Calculated properties

an O-site vacancy at the (100)-plane 180° domain wall in Pca2₁ orthorhombic HfO2 (with the tetragonal pattern reversed and the polar layers in register, charge +2, defect at (0.25, 0.25, 0.25) of the non-polar parent's cell, 4-fold O site, one defect per 51 Å² of wall) was studied in LDA on r2SCAN+rVV10 geometries (remark: not checked against measurements; uncorrected for its images' field, which can attract the wall), where its energy difference between the two domains (absolute value) equals 0.002 eV.
(La_Hf, V_O) defect pair at the 180° domain wall parallel to (100) in the polar orthorhombic Pca2₁ phase of HfO2 (with the tetragonal pattern reversed and the polar layers in register, charge +1, defect at (0, 0, 0) and (0.25, -0.25, 0.25) of the non-polar parent's cell, 3-fold O site, one defect per 51 Å² of wall) was studied in PBEsol on r2SCAN+rVV10 geometries (remark: not checked against measurements; the defect's form is only metastable; uncorrected for its images' field, which can attract the wall), where its energy difference between the two domains (absolute value) equals 0.013 eV.
Within r2SCAN+rVV10, Y in place of Hf at the 180° domain wall on (100) in polar orthorhombic (Pca21) HfO2 (with the tetragonal pattern kept and the polar layers in register, charge -1, defect at (0.5, 0, 0.5) of the non-polar parent's cell, one defect per 51 Å² of wall) (remark: not checked against measurements; uncorrected for its images' field, which can attract the wall) is found to have an energy difference between the two domains (absolute value) of 0.000 eV.
Within PBEsol on r2SCAN+rVV10 geometries, (Y_Zr, V_O) defect pair at the 180° domain wall parallel to (010) in the polar orthorhombic Pca2₁ phase of ZrO2 (wall: tetragonal pattern retained and polar layers in register, charge: +1, defect positions: (0, 0, 0) and (0.25, -0.25, 0.25) in nonpolar parent cell, site: O (CN 3), wall area per complex: 54 Å²) (remark: not checked against measurements; the defect's form is only metastable; uncorrected for its images' field, which can attract the wall) is found to have an energy difference between the two domains (absolute value) of 0.048 eV.